Simulation summary

Ti(0001)/w-GaN(0001)/Ti(0001) junction in short circuit, 8 cation planes thick, hcp Ti strained to fit the film, single domain by r2SCAN+rVV10 (remark: not checked against measurements; an electrode reconstructed; an interface reacted; carriers spilled into the film in r2SCAN+rVV10, so barriers and fields reflect a pinned band edge, not the interface) -> zero-field Pz of the mid-film structure (layered hexagonal reference) 137.0 μC cm⁻², D at the film center 140.7 μC cm⁻²
reaction Ir(CO)* → Ir* + CO* on Al/Ir-terminated IrAl(110) by RPBE//rev-vdW-DF2 -> Ea from the adsorbed reactant 0.85 eV
amorphous 4:2:3 indium-gallium-zinc oxide, Zn atom (bonded to 4 O at 1.90 to 2.24 Å), defect-free quenched configuration #6 by r2SCAN with semicore states (remark: such values missed their lab check; a learned potential made the glass; the sign means little, as η is near 1) -> ⁶⁷Zn quadrupolar coupling constant C_Q 31.2 MHz
Ta(CH₃)Cl₂ on Al-terminated Al₃Ta(110) by rev-vdW-DF2 -> shortest bond from adsorbate Ta to surface Ta 2.62 angstrom, nearest surface Al distance from adsorbate Ta 2.72 angstrom, nearest surface Al distance from adsorbate C 2.21 angstrom, nearest surface Al distance from adsorbate Cl 2.43 angstrom, intramolecular Ta–C bond length of the adsorbed species 2.31 angstrom, longest intra-adsorbate C-H bond length 1.12 angstrom
beta-silicon nitride, O in an interstitial position (Oᵢ), minimum-energy configuration at every charge state by HSE06 (remark: not checked against measurements) -> defect relaxation volume in charge state +1 at EF = E_VBM 10.5 Å3, relaxation volume of the defect with charge +1, electron chemical potential at the CBM 12.7 Å3
As DB [one Al, one Ga, one In back-bonded] near the Al₂O₃/As-terminated In₀.₅Ga₀.₅As(001) interface, 1.0 Å into the In0.5Ga0.5As from interface 2, the lower As-terminated (001) face of In0.5Ga0.5As against Al2O3, total charge 0, reaction: As• + H2 → As-H + H by r2SCAN+rVV10 (remark: one path at one site in one model; the released atom ends up bonded, not free; the end is hardly a minimum; not checked against measurements) -> activation energy for the reverse reaction, Ea,r 0.02 eV, reaction energy 0.76 eV
gas-phase dissociation BMe(OH)2⁺ → B(OH)2 + CH3⁺ by ωB97M-V//ωB97X-D3(BJ) (remark: not checked against measurements) -> dissociation energy at 0 K 3.79 eV
amorphous 1:3:6 indium-gallium-zinc oxide, Ga atom (neighbours O at 1.89, 1.90, 1.92 and 1.92 Å; nearest metal Zn at 2.88 Å; 1.65 Å from the defect) at an O vacancy (charge +1; the missing O was bonded to 1 In, 2 Ga and 1 Zn; nearest metals Ga at 1.7 Å, Zn at 1.9 Å, In at 2.5 Å, Ga at 2.7 Å and Ga at 3.0 Å) by HSE06 on r2SCAN geometries (remark: not checked against measurements; a learned potential made the glass; it may ionize in a larger cell; this method's Ga and In couplings were 30 to 70% too small in two measured radicals; the isotropic part lacks core polarization; this form is never the stable one in HSE06) -> ⁶⁹Ga isotropic HFC constant 481 MHz, principal value of A(⁶⁹Ga) with the smallest magnitude 464 MHz, principal value of A(⁶⁹Ga) with the second-largest magnitude 466 MHz, principal ⁶⁹Ga hyperfine coupling constant of largest magnitude 513 MHz
rutile tin dioxide, substitutional N on the O site (N_{O}), charge +3, spin 1, about C1 symmetry, nucleus: Sn with 4 O at 1.92 to 2.07 Å and 1 N at 2.22 Å, 2.22 Å from the atom with the most spin by DD-PBE0 on HSE06 geometries (remark: this charge is never the stable one; the isotropic part lacks core polarization) -> isotropic ¹¹⁹Sn hyperfine coupling constant A_iso -71.2 MHz, axial component b of the tin-119 hyperfine tensor (A∥ = A_iso + 2b) -21.3 MHz
second transition state in the aqueous cleavage of the Si-N bond of Si(OSiH3)3-NHSiH3 (a cluster model of silicon oxynitride) by acid hydrolysis with H3O⁺, 3 further explicit waters, etchant at 1 mol/L, associative path; at this point: Si-N breaks and H transfer by ωB97M-V/SMD//B3LYP-D4 -> Wiberg index of the scissile Si–N bond to the leaving group 0.18, q_IAO(central Si) 1.92 e, leaving-nitrogen IAO charge -0.98 e
MoHCl₄···SiCl(OSiH₃)₃ product complex formed from MoCl₅ and SiH(OSiH₃)₃ in the gas phase, doublet; second reactant: a molecular model of a hydride; surface modeled: silica by PW6B95-D3(BJ)//ωB97X-D3(BJ) (remark: not checked against measurements) -> H − H(separated reactants) at 298 K -80.9 kJ mol⁻¹
surface reaction CHCHCHO_ads → CHCHCO_ads + H_ads on single-crystal Cu(111) by rev-vdW-DF2 (remark: this method missed its lab check) -> Ea from the adsorbed reactant 0.88 eV